First-principles data

crystal & space group & case & method & remark & result \\
\hline
Na2AuSn3 & #194 & In-on-Na substitution (6-fold site), 1 in 8 & HSE06 & - & computed gap between the highest occupied and lowest unoccupied levels 0.000 eV \\
Sc2Pd2Ag & #127 & Zn-on-Pd substitution, 1 in 12 & HSE06 & - & energy of substitution 1.29 eV \\
Y3Pt2AgIn3 & P31m & neutral In vacancy, 27-atom cell, from the pure elements & r2SCAN+SOC & doubtful: it includes the strain energy of another functional's geometry & E_form 1.32 eV \\
BaBi2F12 & #2 & free-standing 2D crystal, 1 layer & r2SCAN+D4 & - & enthalpy of formation -2.49 eV atom⁻¹ \\
Cu5AuSn2 & Amm2 & As substituting for Sn (site 2 of 2), 12.5% As & r2SCAN & - & density of states within about 0.4 eV of the Fermi energy 0.255 states/eV per atom \\
CoIrF6 & R-3 & - & r2SCAN & - & a-axis length 4.991 Å; c 13.62 Å \\
Rh2CoSe6 & - & (100) surface slab, about 9 Å thick (on the ordered crystal's own axes), with S for the outermost Se & PBEsol & - & average nearest-neighbor distance ⟨d_NN⟩ 2.367 Å; vertical distance between the top and bottom atoms 7.266 Å; substituent–host nearest-neighbor distance in the film 2.336 Å \\
Ga2AsSb & #122 & - & MACE-MPA-0 (machine-learned potential) & - & enthalpy of formation -0.24 eV atom⁻¹ \\
TiNbSe & P4/nmm & sheet, 1 layer & r2SCAN+rVV10 & - & density of states within about 0.2 eV of the Fermi energy 0.573 states/eV per atom \\
Ni2AgCuAl6 & P3m1 & (11-20) surface, 6.2 Å film & r2SCAN & - & specific surface energy 1.39 J/m² \\
ZrAuCu & - & (100) surface slab, about 8 Å thick, with Ag for the outermost Au & HSE06 & - & vacuum work function 3.78 eV \\
HfZrTiNi4P4 & #6 & - & BEEF-vdW & doubtful: the average over energy may be far from the value at the Fermi level itself, and can even change the other way & density of states within about 0.4 eV of the Fermi energy 0.394 states/eV per atom \\